Simulation summary

| Crystal | System | Functional | Remark | Result |
|---|---|---|---|---|
| (Li, Ga) co-doped layered hexagonal ZnO with 8.33% Li and 8.33% Ga on the cation sites, layers held flat | zero external stress, random alloy modelled by one Zn40Li4Ga4O48 SQS | r²SCAN+rVV10 | - | effective coordination number of Zn 4.4; mean bond length of Zn 2.019 Å; effective coordination number of Li 4.0; mean bond length of Li 2.008 Å; effective coordination number of Ga 4.6; mean bond length of Ga 1.922 Å |
| layered hexagonal (held flat) ZnO with uncompensated vacancies on 6.25% of the O sites | stress-free, Zn48O45 cell | r²SCAN+rVV10 | - | effective coordination number of Zn 4.1; mean bond length of Zn 2.021 Å; effective coordination number of O 4.3; mean bond length of O 2.017 Å |
| wurtzite ZnO doped with 33.3% Be on the cation sites | zero external stress, random alloy modelled by one Zn32Be16O48 SQS | r²SCAN+rVV10 | - | effective coordination number of Zn 4.0; mean bond length of Zn 1.956 Å; effective coordination number of Be 3.8; mean bond length of Be 1.675 Å; effective coordination number of O 3.3; mean bond length of O 1.803 Å |
| Ga-doped zinc-blende Zn0.67Mg0.33O (12.5% of cation sites) with 6.25% compensating cation vacancies | zero external stress, random alloy modelled by one Zn23Mg16Ga6O48 SQS | r²SCAN+rVV10 | - | effective coordination number of Zn 3.9; mean bond length of Zn 1.964 Å; effective coordination number of Mg 3.9; mean bond length of Mg 1.959 Å; effective coordination number of Ga 3.9; mean bond length of Ga 1.856 Å |
| P42/nmc tetragonal ZrO2, Zn on 3.12% of cation sites, compensating O vacancies on 1.56% of O sites | in-plane lattice fixed to the polar phase's (111) plane at 0% biaxial strain, most stable orientation of this phase, one Zr31ZnO63 special quasirandom structure | r²SCAN+rVV10 | - | effective coordination number of Zn 3.7; mean bond length of Zn 1.978 Å; effective coordination number of Zr 6.6; mean bond length of Zr 2.152 Å; effective coordination number of O 3.3; mean bond length of O 2.148 Å |
| Hf0.5Zr0.5O2 (polar orthorhombic Pca2₁) doped with Zn on 6.25% of the cation sublattice and charge-balanced by vacancies on 3.12% of O sites | zero external stress, random alloy modelled by one Hf15Zr15Zn2O62 SQS | r²SCAN+rVV10 | - | effective coordination number of Zn 4.8; mean bond length of Zn 2.065 Å; effective coordination number of Hf 6.6; mean bond length of Hf 2.123 Å; effective coordination number of Zr 6.6; mean bond length of Zr 2.141 Å |
| ZB ZnO containing 25% magnesium (cation basis) | zero external stress, random alloy modelled by one Zn36Mg12O48 SQS | r²SCAN+rVV10 | - | effective coordination number of Zn 4.0; mean bond length of Zn 1.969 Å; effective coordination number of Mg 4.0; mean bond length of Mg 1.958 Å; effective coordination number of O 4.0; mean bond length of O 1.966 Å |
| zinc blende ZnO with Na on 4.17% of the cation sites and Sc on 4.17% of the cation sites | stress-free, one quasi-random Zn44Na2Sc2O48 cell | r²SCAN+rVV10 | - | effective coordination number of Zn 4.0; mean bond length of Zn 1.966 Å; effective coordination number of Sc 4.0; mean bond length of Sc 1.985 Å; effective coordination number of Na 4.0; mean bond length of Na 2.184 Å |
| wurtzite ZnO doped with 8.33% Be on the cation sites | (0001) film, in-plane biaxial strain +1%, a single quasi-random Zn44Be4O48 configuration | r²SCAN+rVV10 | - | effective coordination number of Zn 4.0; mean bond length of Zn 1.971 Å; effective coordination number of Be 4.0; mean bond length of Be 1.696 Å; effective coordination number of O 3.8; mean bond length of O 1.928 Å |
| wurtzite ZnO with Mg on 50% of the cation sites | (0001) film at -1% biaxial strain, one quasi-random Zn24Mg24O48 cell | r²SCAN+rVV10 | - | effective coordination number of Zn 4.0; mean bond length of Zn 1.967 Å; effective coordination number of Mg 4.0; mean bond length of Mg 1.956 Å; effective coordination number of O 4.0; mean bond length of O 1.961 Å |
| rutile-type TiO2 with 1 substitutional Zn on the Ti sublattice and 2 interstitial H per 8-formula-unit cell | lowest-energy configuration found, relaxed to zero stress, space group Cm | r²SCAN+rVV10 | not checked against measurements | effective coordination number of Zn 5.9; largest displacement of Zn from its ideal site 0.02 Å; largest displacement of O from its ideal site 0.28 Å; mean bond length of H 0.980 Å; shortest bond of H 0.980 Å; effective coordination number of H 1 |
| wurtzite Zn0.67Mg0.33O doped with 4.17% Sr on the cation sites | zero external stress, random alloy modelled by one Zn30Mg16Sr2O48 SQS | r²SCAN+rVV10 | - | effective coordination number of Zn 4.0; mean bond length of Zn 1.975 Å; effective coordination number of Mg 4.0; mean bond length of Mg 1.966 Å; effective coordination number of Sr 4.1; mean bond length of Sr 2.318 Å |
| wurtzite ZnO:Ti with 4.17% cation-site substitution and 4.17% of cation sites vacant for charge compensation | zero external stress, random alloy modelled by one Zn44Ti2O48 SQS | r²SCAN+rVV10 | - | effective coordination number of Zn 4.0; mean bond length of Zn 1.964 Å; effective coordination number of Ti 3.8; mean bond length of Ti 1.824 Å; effective coordination number of O 3.8; mean bond length of O 1.954 Å |
| wurtzite ZnO with Li on 8.33% of the cation sites and Al on 8.33% of the cation sites | stress-free, one quasi-random Zn40Li4Al4O48 cell | r²SCAN+rVV10 | - | effective coordination number of Zn 3.9; mean bond length of Zn 1.960 Å; effective coordination number of Li 4.0; mean bond length of Li 1.951 Å; effective coordination number of Al 4.0; mean bond length of Al 1.790 Å |
| wurtzite-phase Zn0.67Mg0.33O in which sulfur occupies 4.17% of the anion positions | zero external stress, random alloy modelled by one Zn32Mg16O46S2 SQS | r²SCAN+rVV10 | - | effective coordination number of Zn 3.9; mean bond length of Zn 1.981 Å; effective coordination number of Mg 4.0; mean bond length of Mg 1.968 Å; effective coordination number of O 4.0; mean bond length of O 1.972 Å |
| Na-Y co-doped wurtzite ZnO with 8.33% Na and 8.33% Y on the cation sites | zero external stress, random alloy modelled by one Zn40Na4Y4O48 SQS | r²SCAN+rVV10 | - | effective coordination number of Zn 3.9; mean bond length of Zn 1.970 Å; effective coordination number of Na 4.0; mean bond length of Na 2.221 Å; effective coordination number of Y 4.2; mean bond length of Y 2.154 Å |
| zinc blende ZnO with Na on 16.7% of the cation sites and Al on 16.7% of the cation sites | stress-free, one quasi-random Zn32Na8Al8O48 cell | r²SCAN+rVV10 | - | effective coordination number of Zn 3.8; mean bond length of Zn 1.960 Å; effective coordination number of Al 4.0; mean bond length of Al 1.785 Å; effective coordination number of Na 3.9; mean bond length of Na 2.181 Å |
| wurtzite Zn0.67Mg0.33O:Sn with 2.08% cation-site substitution and 2.08% of cation sites vacant for charge compensation | zero external stress, random alloy modelled by one Zn30Mg16SnO48 SQS | r²SCAN+rVV10 | - | effective coordination number of Zn 4.0; mean bond length of Zn 1.971 Å; effective coordination number of Mg 3.9; mean bond length of Mg 1.961 Å; effective coordination number of Sn 4.9; mean bond length of Sn 2.030 Å |
| P42/nmc tetragonal Hf0.5Zr0.5O2, Zn on 3.12% of cation sites, compensating O vacancies on 1.56% of O sites | zero external stress, random alloy modelled by one Zr16Hf15ZnO63 SQS | r²SCAN+rVV10 | - | effective coordination number of Zn 3.6; mean bond length of Zn 1.970 Å; effective coordination number of Hf 6.5; mean bond length of Hf 2.131 Å; effective coordination number of Zr 6.6; mean bond length of Zr 2.152 Å |
| zinc blende ZnO with Mg on 41.7% of the cation sites | stress-free, one quasi-random Zn28Mg20O48 cell | r²SCAN+rVV10 | - | effective coordination number of Zn 4.0; mean bond length of Zn 1.972 Å; effective coordination number of Mg 4.0; mean bond length of Mg 1.960 Å; effective coordination number of O 4.0; mean bond length of O 1.967 Å |
| Li-B co-doped wurtzite ZnO with 4.17% Li and 4.17% B on the cation sites | zero external stress, random alloy modelled by one Zn44Li2B2O48 SQS | r²SCAN+rVV10 | - | effective coordination number of Zn 3.9; mean bond length of Zn 1.963 Å; effective coordination number of Li 3.9; mean bond length of Li 1.946 Å; effective coordination number of B 4.0; mean bond length of B 1.518 Å |
| anatase-phase TiO2 with 1 Zn substituted for Ti and 1 O atom removed in a cell of 16 formula units | lowest-energy configuration found, zero stress, space group Pm | r²SCAN+rVV10 | not checked against measurements | effective coordination number of Zn 4.6; largest displacement of Zn from its ideal site 0.25 Å; largest displacement of O from its ideal site 0.75 Å |
| wurtzite ZnO | (0001) film at +1% biaxial strain | r²SCAN+rVV10 | - | effective coordination number of Zn 4.0; mean bond length of Zn 1.973 Å; effective coordination number of O 4.0; mean bond length of O 1.973 Å |
| wurtzite Zn0.67Mg0.33O with Al on 4.17% of the cation sites and compensating vacancies on 2.08% of the cation sites | stress-free, one quasi-random Zn29Mg16Al2O48 cell | r²SCAN+rVV10 | - | effective coordination number of Zn 4.0; mean bond length of Zn 1.969 Å; effective coordination number of Mg 4.0; mean bond length of Mg 1.960 Å; effective coordination number of Al 4.0; mean bond length of Al 1.784 Å |
| wurtzite ZnO with Be on 4.17% of the cation sites | stress-free, one quasi-random Zn46Be2O48 cell | r²SCAN+rVV10 | - | effective coordination number of Zn 4.0; mean bond length of Zn 1.965 Å; effective coordination number of Be 4.0; mean bond length of Be 1.691 Å; effective coordination number of O 3.9; mean bond length of O 1.944 Å |
| rock salt ZnO with Mg on 4.17% of the cation sites | stress-free, one quasi-random Zn46Mg2O48 cell | r²SCAN+rVV10 | - | effective coordination number of Zn 6.0; mean bond length of Zn 2.127 Å; effective coordination number of Mg 6.0; mean bond length of Mg 2.106 Å; effective coordination number of O 6.0; mean bond length of O 2.126 Å |
| ZB ZnO containing 16.7% beryllium (cation basis) | zero external stress, random alloy modelled by one Zn40Be8O48 SQS | r²SCAN+rVV10 | - | effective coordination number of Zn 4.0; mean bond length of Zn 1.961 Å; effective coordination number of Be 4.0; mean bond length of Be 1.685 Å; effective coordination number of O 3.6; mean bond length of O 1.880 Å |
| Zn0.67Mg0.33O in the NaCl (B1) structure containing 8.33% beryllium on the metal sites | zero external stress, random alloy modelled by one Zn28Mg16Be4O48 SQS | r²SCAN+rVV10 | - | effective coordination number of Zn 5.8; mean bond length of Zn 2.117 Å; effective coordination number of Mg 5.9; mean bond length of Mg 2.095 Å; effective coordination number of Be 3.0; mean bond length of Be 1.612 Å |
| tetragonal (P42/nmc) Hf0.5Zr0.5O2 with Zn on 3.12% of the cation sites and compensating vacancies on 1.56% of the O sites | clamped to the polar phase's (001) plane at 0% biaxial strain, in its own lowest orientation, one quasi-random Zr16Hf15ZnO63 cell | r²SCAN+rVV10 | - | effective coordination number of Zn 3.6; mean bond length of Zn 1.963 Å; effective coordination number of Hf 6.3; mean bond length of Hf 2.124 Å; effective coordination number of Zr 6.5; mean bond length of Zr 2.146 Å |
| wurtzite ZnO doped with 25% Cd on the cation sites | zero external stress, random alloy modelled by one Zn36Cd12O48 SQS | r²SCAN+rVV10 | - | effective coordination number of Zn 4.0; mean bond length of Zn 1.973 Å; effective coordination number of Cd 4.0; mean bond length of Cd 2.177 Å; effective coordination number of O 3.8; mean bond length of O 2.004 Å |
| wurtzite ZnO with Sr on 8.33% of the cation sites | stress-free, one quasi-random Zn44Sr4O48 cell | r²SCAN+rVV10 | - | effective coordination number of Zn 4.0; mean bond length of Zn 1.973 Å; effective coordination number of Sr 4.1; mean bond length of Sr 2.341 Å; effective coordination number of O 3.8; mean bond length of O 1.979 Å |
| Zn-Zr co-doped wurtzite Al0.75Sc0.25N with 4.17% Zn and 4.17% Zr on the cation sites | zero external stress, random alloy modelled by one Al32Sc12Zr2Zn2N48 SQS | r²SCAN+rVV10 | - | effective coordination number of Zn 3.9; mean bond length of Zn 2.044 Å; effective coordination number of N 3.8; mean bond length of N 1.942 Å |